First-principles data

compound  space group  method  single-crystal elastic constant C44 [GPa]  Voigt-Reuss-Hill Poisson ratio ν_VRH  longitudinal wave velocity of the polycrystalline aggregate [km s⁻¹]  polycrystalline transverse sound velocity [km s⁻¹]  Debye temperature (elastic) [K]
ordered Ba₀.₅Ca₀.₅SnO₃  P4/mmm  rigid-ion Morse (force field)  82.64  0.259  6.615  3.774  524.6
ThB2C  R-3m  MACE-MPA-0 (machine-learned potential)  62.52  0.298  5.977  3.204  458.6